Computed values

Q: What does transition-state theory on HSE06-D3(BJ)//r2SCAN+rVV10 give for (cyclopentadienyl)tris(dimethylamido)hafnium adsorbed on a full inhibitor layer of trimethoxy(phenyl)silane (bound by SiPh(OMe)3 + H* → SiC8H11O2* + CH4O; 2.1 per nm²), less one molecule per cell, on amorphous SiO2 surface with an OH density of 4.1 nm⁻² (1.45 nm² supercell, gas pressure 10 Pa) (remark: not checked against measurements; one patch of a glass that a learned potential made; the reference layer relaxed to a lower form; the slab has a lower form; with estimated vibrations)?
A: The log10(θ) at adsorption-desorption equilibrium for the intact molecule, 250 °C, reactions ignored is -4.5.

Task: estimate the transition-state theory on r2SCAN+rVV10 result for tetrakis(dimethylamido)hafnium adsorbed on a full inhibitor layer of trimethoxy(propyl)silane (bound by Si(nPr)(OMe)3 → SiC6H15O3* + ½ H2; 1.9 per nm²), less one molecule per cell, on bare Ru(0001) slab (1.57 nm² supercell, gas pressure 10 Pa) (remark: not checked against measurements; with estimated vibrations).
Answer: log10(θ) at adsorption-desorption equilibrium for the intact molecule, 250 °C, reactions ignored 0.0

Task: estimate the transition-state theory on ωB97M-V//r2SCAN+rVV10 result for MoO2Cl2 adsorbed on a full inhibitor layer of (dimethylamino)trimethylsilane (bound by SiMe3(NMe2) + H* → SiC3H9* + C2H7N; 2.7 per nm²) on amorphous Al2O3 surface with an OH density of 7.2 nm⁻² (1.11 nm² supercell, gas pressure 10 Pa) (remark: not checked against measurements; one patch of a glass that a learned potential made; the slab has a lower form; with estimated vibrations).
Answer: log10(θ) at adsorption-desorption equilibrium for the intact molecule, 400 °C, reactions ignored -8.2

Task: estimate the transition-state theory on rev-vdW-DF2//r2SCAN+rVV10 result for bis(ethylcyclopentadienyl)ruthenium adsorbed on a full inhibitor layer of trimethoxy(propyl)silane (bound by Si(nPr)(OMe)3 + H* → SiC5H13O2* + CH4O; 2.3 per nm²), less one molecule per cell, on hydroxylated monoclinic ZrO2(-111), with 4.5 bridging OH per nm² (1.33 nm² cell, gas at 10 Pa) (remark: not checked against measurements; with estimated vibrations).
Answer: log10(θ) at adsorption-desorption equilibrium for the intact molecule, 250 °C, reactions ignored -5.4

Task: estimate the transition-state theory on ωB97M-V//r2SCAN+rVV10 result for H2 adsorbed on amorphous MoO3 with 4.1 OH per nm² (a model of molybdenum's native oxide) (1.46 nm² cell, gas at 10 Pa) (remark: not checked against measurements; one patch of a glass that a learned potential made).
Answer: log10(θ) at adsorption-desorption equilibrium for the intact molecule, 250 °C, reactions ignored -7.9

Q: What does transition-state theory on r2SCAN+rVV10 give for dichlorobis(cyclopentadienyl)hafnium adsorbed on a full inhibitor layer of aniline (bound by aniline → C6H6N* + ½ H2; 5.4 per nm²), less one molecule per cell, on bare Cu(111) (1.48 nm² cell, gas at 10 Pa) (remark: not checked against measurements; with estimated vibrations)?
A: The log10(θ) at adsorption-desorption equilibrium for the intact molecule, 250 °C, reactions ignored is -8.4.

Task: estimate the transition-state theory on optB88-vdW//r2SCAN+rVV10 result for H2 adsorbed on a full inhibitor layer of methoxytrimethylsilane (bound by SiMe3(OMe) → SiC4H11O* + ½ H2; 2.6 per nm²) on bare Mo(110) slab (1.54 nm² supercell, gas pressure 10 Pa) (remark: r2SCAN+rVV10 missed its lab check on layers' densities and losses; the adsorbed molecule has a nearly broken bond).
Answer: log10(θ) at adsorption-desorption equilibrium for the intact molecule, 250 °C, reactions ignored -6.4

Q: What does transition-state theory on rev-vdW-DF2//r2SCAN+rVV10 give for MoO2Cl2 adsorbed on a full inhibitor layer of ethanol (bound by EtOH + OH* → C2H5O* + H2O; 4.7 per nm²) on amorphous Ta2O5 surface with an OH density of 4.7 nm⁻² (1.27 nm² supercell, gas pressure 10 Pa) (remark: not checked against measurements; one patch of a glass that a learned potential made; the slab has a lower form; with estimated vibrations)?
A: The log10(θ) at adsorption-desorption equilibrium for the intact molecule, 400 °C, reactions ignored is -9.9.

Task: estimate the transition-state theory on r2SCAN+rVV10 result for (cyclopentadienyl)tris(dimethylamido)hafnium adsorbed on a full inhibitor layer of iodoethane (bound by EtI → C2H5* + I*; 1.7 per nm²) on amorphous HfO2 with 6.7 OH per nm² (1.19 nm² cell, gas at 10 Pa) (remark: not checked against measurements; one patch of a glass that a learned potential made; with estimated vibrations).
Answer: log10(θ) at adsorption-desorption equilibrium for the intact molecule, 250 °C, reactions ignored -6.0

Task: estimate the transition-state theory on HSE06-D3(BJ)//r2SCAN+rVV10 result for HfI4 adsorbed on AlN(0001) fully covered by NH2 and NH3 in a 3:1 ratio, one per top Al site (1.00 nm² supercell, gas pressure 10 Pa) (remark: not checked against measurements; the polar slab has an unscreened field).
Answer: log10(θ) at adsorption-desorption equilibrium for the intact molecule, 250 °C, reactions ignored 0.0

Q: What does transition-state theory on r2SCAN+rVV10 give for tricarbonyl(trimethylenemethane)ruthenium adsorbed on a full inhibitor layer of 3-hexyne (bound by hexyne + H* → C6H11*; 2.7 per nm²), less one molecule per cell, on amorphous TiO2 surface with an OH density of 4.1 nm⁻² (1.46 nm² supercell, gas pressure 10 Pa) (remark: not checked against measurements; one patch of a glass that a learned potential made; with estimated vibrations)?
A: The log10(θ) at adsorption-desorption equilibrium for the intact molecule, 250 °C, reactions ignored is -7.6.

Q: What does transition-state theory on optB88-vdW//r2SCAN+rVV10 give for RuO4 adsorbed on a full inhibitor layer of 1,2,4-triazole (bound by triazole → C2H2N3* + ½ H2; 5.6 per nm²), less one molecule per cell, on TiN(100) (clean surface) (1.78 nm² supercell, gas pressure 10 Pa) (remark: not checked against measurements; with estimated vibrations)?
A: The log10(θ) at adsorption-desorption equilibrium for the intact molecule, 250 °C, reactions ignored is 0.0.